First-principles data

Within ωB97X-D3(BJ), gaseous GeF(NH2)3 (name: triaminofluorogermane) is found to have a Ge Hirshfeld charge of 0.57 e, a F Hirshfeld charge of -0.28 e and a sum of Hirshfeld atomic charges within each amido ligand of -0.10 e.

Within ωB97X-D3(BJ), gaseous GeH3Et⁺ (doublet, cation of: ethylgermane) is found to have a Ge Hirshfeld charge of 0.54 e, a Hirshfeld charge on each terminal H atom bonded to the central Ge of 0.01 e, a total Hirshfeld charge of the C₂H₅ ligand of 0.43 e, a Hirshfeld spin population on the Ge atom of 0.27, a Hirshfeld spin on each terminal H bound directly to the central Ge of 0.02 and a Hirshfeld spin population summed over the atoms of the ethyl ligand of 0.68.

gaseous GeMe(OH) (name: hydroxo(methyl)germanium) was studied in ωB97X-D3(BJ), where its Ge Hirshfeld charge equals 0.30 e, its Hirshfeld charge of the methyl ligand equals -0.12 e and its hydroxo ligand Hirshfeld charge q(OH) equals -0.18 e.

gaseous GeH3(CF3)⁻ (doublet, anion of: (trifluoromethyl)germane) was studied in ωB97X-D3(BJ) (remark: the ion is at best metastable), where its Ge Hirshfeld charge equals -0.12 e, its least positive Hirshfeld partial charge among the hydrogen atoms equals -0.17 e, its highest q_Hirshfeld among the H atoms equals -0.13 e, its Hirshfeld partial charge of the trifluoromethyl (CF₃) ligand equals -0.45 e, its Hirshfeld spin population on the Ge atom equals 0.55 and its min. Hirshfeld spin on one H atom equals 0.00.

gaseous GeH2Et2⁺ (doublet, cation of: diethylgermane) was studied in ωB97X-D3(BJ), where its Ge Hirshfeld charge equals 0.51 e, its Hirshfeld charge on each terminal H atom bonded to the central Ge equals -0.01 e, its least positive Hirshfeld charge on one ethyl ligand equals 0.11 e, its most positive Hirshfeld charge on one ethyl ligand equals 0.41 e, its Hirshfeld spin population on the Ge atom equals 0.22 and its Hirshfeld spin on each terminal H bound directly to the central Ge equals 0.01.

gaseous Ge(NH2) (name: amidogermanium) was studied in ωB97X-D3(BJ), where its Ge Hirshfeld charge equals 0.10 e, its net Hirshfeld charge on the amido (NH2) group equals -0.10 e, its Hirshfeld spin population on the Ge atom equals 0.93 and its Hirshfeld spin on NH2 equals 0.07.

gaseous GeHF2Cl (name: chlorodifluorogermane) was studied in ωB97X-D3(BJ), where its Ge Hirshfeld charge equals 0.57 e, its H Hirshfeld charge equals -0.01 e, its charge on each fluorine atom by Hirshfeld partitioning equals -0.22 e and its Cl Hirshfeld charge equals -0.11 e.

gaseous GeEtCl⁻ (doublet, anion of: chloro(ethyl)germanium) was studied in ωB97X-D3(BJ), where its Ge Hirshfeld charge equals -0.26 e, its total Hirshfeld charge of the C₂H₅ ligand equals -0.34 e, its Cl Hirshfeld charge equals -0.40 e, its Hirshfeld spin population on the Ge atom equals 0.83, its Hirshfeld spin population summed over the atoms of the ethyl ligand equals 0.11 and its Hirshfeld spin population on the Cl atom equals 0.06.

gaseous GeMe2(CF3)⁺ (singlet, cation of: dimethyl(trifluoromethyl)germanium) was studied in ωB97X-D3(BJ), where its Ge Hirshfeld charge equals 0.72 e, its Hirshfeld group charge of each methyl ligand equals 0.14 e and its Hirshfeld partial charge of the trifluoromethyl (CF₃) ligand equals 0.01 e.

Within ωB97X-D3(BJ), gaseous GeCl3(OH) (name: trichloro(hydroxy)germane) is found to have a Ge Hirshfeld charge of 0.48 e, a least positive Hirshfeld partial charge among the chlorine atoms of -0.12 e, a highest q_Hirshfeld among the Cl atoms of -0.10 e and a hydroxo ligand Hirshfeld charge q(OH) of -0.13 e.

gaseous GeCl3(OCH2CF3)⁻ (doublet, anion of: trichloro(2,2,2-trifluoroethoxy)germane) was studied in ωB97X-D3(BJ), where its Ge Hirshfeld charge equals 0.30 e, its least positive Hirshfeld partial charge among the chlorine atoms equals -0.34 e, its highest q_Hirshfeld among the Cl atoms equals -0.26 e, its Hirshfeld charge on the 2,2,2-trifluoroethoxo ligand equals -0.37 e, its Hirshfeld spin population on the Ge atom equals 0.43 and its min. Hirshfeld spin on one Cl atom equals 0.09.

gaseous GeCl2(NHMe2)⁺ (doublet, cation of: dichloro(dimethylamine)germanium) was studied in ωB97X-D3(BJ), where its Ge Hirshfeld charge equals 0.49 e, its charge on each chlorine atom by Hirshfeld partitioning equals -0.03 e, its Hirshfeld charge on the dimethylamine ligand equals 0.56 e, its Hirshfeld spin population on the Ge atom equals 0.61, its Hirshfeld spin population per Cl atom equals 0.14 and its Hirshfeld spin population on the dimethylamine ligand equals 0.11.

Within ωB97X-D3(BJ), gaseous Ge(OH)(OtBu)⁺ (doublet, cation of: (tert-butoxo)(hydroxo)germanium) is found to have a Ge Hirshfeld charge of 0.79 e, a hydroxo ligand Hirshfeld charge q(OH) of 0.01 e, a net charge on the t-BuO group from Hirshfeld population analysis of 0.21 e, a Hirshfeld spin population on the Ge atom of 0.52, an unpaired spin population on the hydroxyl ligand from Hirshfeld analysis of 0.18 and a tert-butoxo ligand spin population (Hirshfeld analysis) of 0.31.

Within ωB97X-D3(BJ), gaseous GeF4(NHMe2) (name: (dimethylamine)tetrafluorogermanium) is found to have a Ge Hirshfeld charge of 0.63 e, a least positive Hirshfeld partial charge among the fluorine atoms of -0.26 e, a highest q_Hirshfeld among the F atoms of -0.23 e and a Hirshfeld charge on the dimethylamine ligand of 0.33 e.

gaseous GeCl2(OMe2) (name: dichloro(dimethyl ether)germanium) was studied in ωB97X-D3(BJ), where its Ge Hirshfeld charge equals 0.28 e, its least positive Hirshfeld partial charge among the chlorine atoms equals -0.24 e, its highest q_Hirshfeld among the Cl atoms equals -0.22 e and its Hirshfeld charge on the dimethyl ether ligand equals 0.19 e.

Within ωB97X-D3(BJ), gaseous Ge(OAc)2⁺ (doublet, cation of: bis(acetato)germanium) is found to have a Ge Hirshfeld charge of 0.70 e, a Hirshfeld charge on each acetato ligand of 0.15 e, a Hirshfeld spin population on the Ge atom of 0.64 and a Hirshfeld spin population on each acetato ligand of 0.18.